Simulation summary

Formula  Space group  Case  Theory  Result
Ag3NbSeTe3  R3m  -  r2SCAN  average volume per atom 32.2 Å³/atom
BiPdCe  P6$_{3}$/mmc, No. 194  same cell size and shape as CePdSb  HSE06  calculated electronic band gap 0.00 eV